First-principles data

With MACE-MPA-0 (machine-learned potential), we obtain for Nb5RuGe2 (space group P-4m2, No. 115) a lowest optical phonon at the zone centre (negative if imaginary) of 94.54 cm⁻¹.
Calculations on LaRuPbSi (space group P21/m) with HSE06 yield a lowest optical phonon at the zone centre (negative if imaginary) of 46.04 cm⁻¹.
With PBEsol, we obtain for HgCu5 (space group P4/mmm, No. 123) a lowest optical phonon at the zone centre (negative if imaginary) of 73.66 cm⁻¹.
Calculations on C8H7SbO2 (space group P21) with rVV10 yield a lowest optical phonon at the zone centre (negative if imaginary) of 22.57 cm⁻¹.
With EAM (force field), we obtain for CoAgCu2Al6 (space group P3m1, No. 156) a lowest optical phonon at the zone centre (negative if imaginary) of 37.90 cm⁻¹.
Calculations on BaEuAg2Cu2Ge4 (space group C222) with r2SCAN yield a lowest optical phonon at the zone centre (negative if imaginary) of 43.07 cm⁻¹.
With PBEsol, we obtain for ZrW2C2 (space group Immm, No. 71) a lowest optical phonon at the zone centre (negative if imaginary) of 141.6 cm⁻¹.
With PET-MAD-S 1.6 (machine-learned potential), we obtain for Fr4CdP2 (space group R-3m, No. 166) a lowest optical phonon at the zone centre (negative if imaginary) of 23.76 cm⁻¹.
Calculations on Mn3CuPtNi7 (space group Pmmm, No. 47) with PBEsol yield a lowest optical phonon at the zone centre (negative if imaginary) of 94.89 cm⁻¹.
Calculations on ScSiNO2 (space group Imma, No. 74) with SevenNet-l3i5 (machine-learned potential) yield a lowest optical phonon at the zone centre (negative if imaginary) of -73.29 cm⁻¹.
With MACE-MPA-0 (machine-learned potential), we obtain for RbZn4As3 (space group P4/mmm, No. 123) ((001)-plane biaxial strain: +0.5%) a lowest optical phonon at the zone centre (negative if imaginary) of 40.63 cm⁻¹.
Calculations on Cd2ZnS2Se (space group P3m1, No. 156) (at 6 GPa) with PBEsol yield a lowest optical phonon at the zone centre (negative if imaginary) of 23.26 cm⁻¹.
With PBEsol, we obtain for Co5PbGe (space group P4/mmm, No. 123) a lowest optical phonon at the zone centre (negative if imaginary) of 60.71 cm⁻¹.
Calculations on LaEuAg2Cu2Ge4 (space group C222, No. 21) with SevenNet-0 (machine-learned potential) yield a lowest optical phonon at the zone centre (negative if imaginary) of 40.43 cm⁻¹.
With PET-OMat-S (machine-learned potential), we obtain for CoNi2Ge (space group P4/mmm, No. 123) a lowest optical phonon at the zone centre (negative if imaginary) of 165.1 cm⁻¹.
Calculations on HfTiVN4 (space group Cmc21) with GFN1-xTB (tight binding) (remark: doubtful: it relaxed to a cell whose proportions differ from the given one's by over 8%) yield a lowest optical phonon at the zone centre (negative if imaginary) of -75.54 cm⁻¹.
Calculations on AlPSnS (space group P3m1, No. 156) with rev-vdW-DF2 yield a lowest optical phonon at the zone centre (negative if imaginary) of 68.86 cm⁻¹.
With MACE-MPA-0 (machine-learned potential), we obtain for Ni2PtCu4Al3 (space group P3m1, No. 156) a lowest optical phonon at the zone centre (negative if imaginary) of 66.82 cm⁻¹.
With r2SCAN, we obtain for Sc2CoGa (space group P4/mmm, No. 123) a lowest optical phonon at the zone centre (negative if imaginary) of 128.7 cm⁻¹.
With PET-OMAD-S (machine-learned potential), we obtain for ordered Sn0.5Si0.5P (space group I-42d, No. 122) a lowest optical phonon at the zone centre (negative if imaginary) of 55.38 cm⁻¹.
With PET-OMat-S (machine-learned potential), we obtain for Ru9Co (space group P-6m2, No. 187) a lowest optical phonon at the zone centre (negative if imaginary) of 52.24 cm⁻¹.
Calculations on Sn2Cd3SeTe4 (space group I4mm) with SevenNet-0 (machine-learned potential) yield a lowest optical phonon at the zone centre (negative if imaginary) of -53.69 cm⁻¹.
Calculations on Hf4MnPd3 (space group P4/mmm) with PET-OMat-S (machine-learned potential) yield a lowest optical phonon at the zone centre (negative if imaginary) of 39.96 cm⁻¹.
Calculations on TaNi5 (space group P-62m, No. 189) with EAM (force field) yield a lowest optical phonon at the zone centre (negative if imaginary) of 131.7 cm⁻¹.